Crystal & Symmetry & Theory & Remark & Result \\
\hline
Zr5SnSi2 & I4/mcm & PET-OMat-S (machine-learned potential) & - & lowest optical phonon at the zone centre (negative if imaginary) 81.91 cm⁻¹ \\
HSbS2 & C2/m & rev-vdW-DF2 & - & lowest optical phonon at the zone centre (negative if imaginary) 44.76 cm⁻¹; onset of strong absorption (10 per μm) 2.261 eV; reflectance at 589 nm 35.16 %; refractive index at 589 nm 3.880; extinction coefficient at 589 nm 0.346; refractive index at 193 nm 1.042 \\
BaY2N2 & I4/mmm & SevenNet-l3i5 (machine-learned potential) & - & lowest optical phonon at the zone centre (negative if imaginary) 41.49 cm⁻¹ \\
MgNi2Al & P4/mmm & HSE06 & - & lowest optical phonon at the zone centre (negative if imaginary) 164.3 cm⁻¹ \\
VFe$_3$ & Pm$\bar{3}$m, #221 & PBEsol & doubtful & lowest optical phonon at the zone centre (negative if imaginary) 216.1 cm⁻¹ \\
VCo$_3$ & I4/mmm, #139 & MACE-MPA-0 (machine-learned potential) & - & lowest optical phonon at the zone centre (negative if imaginary) 158.2 cm⁻¹ \\
Pd$_5$Hg & P4/mmm, #123 & PET-OMAD-S (machine-learned potential) & - & lowest optical phonon at the zone centre (negative if imaginary) 66.42 cm⁻¹ \\
C$_4$H$_6$I$_2$N$_2$Zn & Cmcm, #63 & r²SCAN+D3(BJ) & - & lowest optical phonon at the zone centre (negative if imaginary) -157.3 cm⁻¹ \\
TiNiSi$_3$ & Cmmm, #65 & PBEsol & - & lowest optical phonon at the zone centre (negative if imaginary) 76.68 cm⁻¹ \\
GeSc$_2$Se$_2$Te$_2$ & R$\bar{3}$m, #166 & PBEsol & - & lowest optical phonon at the zone centre (negative if imaginary) 16.67 cm⁻¹ \\
Nb$_5$MoMn$_4$ & P4/mmm, #123 & PET-OMat-S (machine-learned potential) & - & lowest optical phonon at the zone centre (negative if imaginary) 55.04 cm⁻¹ \\
PbV2O6 & P-31m & CHGNet 0.3.0 (machine-learned potential) & - & lowest optical phonon at the zone centre (negative if imaginary) -161.6 cm⁻¹ \\